Calculated properties

crystal	space group	system	theory	remark	result
Au6Ag2Zn3	C2/m	Mg substituting for Ag, 1 in 6	HSE06	-	substitutional energy -1.12 eV
N5Nb4Ta	Cm, #8	-	optB88-vdW	doubtful: it includes the strain energy of another functional's geometry	formation energy from the elements -1.34 eV/atom
IrNiCuAl	-	(110) film, about 8 Å thick, with Pt for the outermost Al	optB86b-vdW	-	N(E) within ~0.2 eV of EF 1.063 states/eV per atom
AlAsGa3P3	Pmm2, #25	Pb substituting for Al (Pb_Al), substituted fraction x = 1/4	r2SCAN	-	unit-cell edge length a 3.919 Å; b-axis lattice constant 3.935 Å; lattice parameter c 11.14 Å; mean distance between the dopant and its 4 nearest neighbours 2.688 Å; relative change in mean atomic volume 2.668 %
WMn2Si	P4/mmm	As substituting for Si, 1 in 8	BLYP	-	calculated E_LUMO − E_HOMO 0.000 eV
Ag2GeMgS4	I-4, #82	P substituting for S (P_S), substituted fraction x = 1/16	SevenNet-l3i5 (machine-learned potential)	-	substitutional energy 1.38 eV
CaYS2	P4/mmm	(110) surface, 11.0 Å film	r2SCAN	-	N(E) within ~0.2 eV of EF 0.285 states/eV per atom
Al2NP	R3m, #160	-	HSE06	-	calculated minimum direct band gap 0.310 eV
tetragonal C2Y	-	-	SCAN+rVV10	-	N(E) within ~0.4 eV of EF 0.250 states/eV per atom
V2MnBr6	C2/m	sheet, 2 layers	HSE06	not the ground state	net magnetization 1.22 μB per atom
MnNi3Sc2	P6_3/mmc, #194	-	MACE-MPA-0 (machine-learned potential)	-	bulk modulus K 121 GPa
CuInMg2Se4	Cm, #8	Hf substituting for In (Hf_In), substituted fraction x = 1/6	r2SCAN	doubtful	substitutional energy -0.47 eV
K3O9PbTa2	P-3m1, #164	neutral Ta self-interstitial (Ta_i), 30-atom cell, chemical potentials of the pure elements	LDA	doubtful: it includes the strain energy of another functional's geometry	energy of formation -6.11 eV
Cu2GeSe3	P31m, #157	neutral missing Se atom (v_Se) (next to 2 Cu and 2 Ge), 36-atom cell, chemical potentials of the pure elements	PET-OMAD-S (machine-learned potential)	-	energy of formation 0.82 eV
CoGeMgRu	F-43m, #216	-	PBEsol+SOC	-	N(E) within ~0.2 eV of EF 0.624 states/eV per atom
RhPd3	I4/mmm	(100) surface, 5.8 Å film	r2SCAN	-	calculated bandgap energy 0.00 eV
(110) Ag5Ti2 surface	I4/mmm, #139	film thickness 8.2 Å	HSE06	doubtful: it includes the strain energy of another functional's geometry	γ_surf 1.39 J m⁻²
CaPtAl4	Cmcm	(110) surface, 8.1 Å film	HISS	doubtful: the cells may differ in a second way, such as a distortion that only some of them made, so their differences needn't come from the stated change	work function Φ 3.79 eV
Cu3In2Pd4	C2/m, #12	-	HSEsol	-	calculated bandgap energy 0.00 eV
Ca2S6SnZr	P2_1/c, #14	-	PET-OMAD-S (machine-learned potential)	-	G_Hill 30.31 GPa; Young's modulus E in the Hill approximation 78.90 GPa; VRH Poisson's ratio 0.301; vL (polycrystal) 5.360 km s⁻¹; polycrystalline shear wave velocity 2.858 km s⁻¹; Debye temperature from elastic wave velocities 341.4 K
Pt3S2Se2Te2	Cm, #8	neutral missing Te atom (v_Te) (site 2 of 2), 36-atom cell, chemical potentials of the pure elements	r²SCAN+D3(BJ)	-	energy of formation 2.04 eV
2H-S2W	-	Au substituting for W (Au_W), substituted fraction x = 1/8	r²SCAN+D3(BJ)	doubtful	substitutional energy 6.64 eV
SrPuO4	R-3m	-	HSE06	doubtful: the cells may be in different spin or electronic states, so their differences needn't come from the stated change	N(E) within ~0.4 eV of EF 0.154 states/eV per atom; spin polarization near EF 100 %; highest spin moment of any atom 2.438 Bohr magnetons
Ba3MgTa2O9	P-3m1	Nb substituting for Ta, 1 in 6	HSE06	-	calculated maximum bandgap in the neighbourhood of the Fermi energy 4.713 eV; calculated E_LUMO − E_HOMO 4.713 eV